- GaF3(01-12) at its fivefold site, reaction Ga(CO)* + CO(g) → Ga(CO)2* at a top Ga atom (originally bonded to 5 F), 2.01 nm² cell: HSE06-D3(BJ)//r²SCAN+rVV10 (remark: not checked against measurements; a state may be metastable) reaction energy for uptake of the ligand 1.53 eV
- LaCl3(10-10), reaction LaI* + Cl* + HI(g) → LaI2* + HCl(g) at a top La atom (originally bonded to 8 Cl), 1.96 nm² cell: r²SCAN+rVV10 (remark: not checked against measurements) reaction energy for uptake of the ligand -0.04 eV
- GaN(0001):F (3 F per 4 top Ga), reaction Ga(OCH3)* + F* + Si(CH3)3(OCH3)(g) → Ga(OCH3)2* + SiF(CH3)3(g) at a top Ga atom (originally bonded to 3 N and 3 F), 1.40 nm² cell: HSE06-D3(BJ)//r²SCAN+rVV10 (remark: not checked against measurements; the polar slab has an unscreened field) reaction energy for uptake of the ligand -0.74 eV
- SrF2(111), reaction Sr(OCH3)* + F* + CH3OH(g) → Sr(OCH3)2* + HF(g) at a top Sr atom (originally bonded to 7 F), 1.29 nm² cell: rev-vdW-DF2//r²SCAN+rVV10 (remark: not checked against measurements) reaction energy for uptake of the ligand 0.84 eV
- fluorinated rutile SnO2(110), with 9.3 F per nm², reaction Sn(C2H5)3* + F* + C2H6(g) → Sn(C2H5)4* + HF(g) at a top Sn atom (originally bonded to 5 O and 1 F), 1.29 nm² cell: r²SCAN+rVV10 (remark: not checked against measurements; a state may be metastable; sensitive to the slab's thickness) reaction energy for uptake of the ligand 2.61 eV
- LaF3(0001), reaction La(CF3COO)2* + F* + CF3COOH(g) → La(CF3COO)3* + HF(g) at a top La atom (originally bonded to 9 F), 1.33 nm² cell: ωB97M-V//r²SCAN+rVV10 (remark: not checked against measurements) reaction energy for uptake of the ligand -0.37 eV
- fluorinated bixbyite In2O3(111), F areal density 3.4 × 10¹⁴ cm⁻², reaction In(CH3COO)* + F* + CH3COOH(g) → In(CH3COO)2* + HF(g) at a top In atom (originally bonded to 3 O and 3 F), 1.78 nm² cell: RPBE//r²SCAN+rVV10 (remark: not checked against measurements; a state may be metastable) reaction energy for uptake of the ligand 0.60 eV
- (11-20)-oriented α-AlF3, reaction Al(NMe2)* + F* + Ga(NMe2)3(g) → Al(NMe2)2* + GaF(NMe2)2(g) at a top Al atom (originally bonded to 5 F), 1.39 nm² cell: r²SCAN+rVV10 (remark: not checked against measurements; a state may be metastable) reaction energy for uptake of the ligand 0.26 eV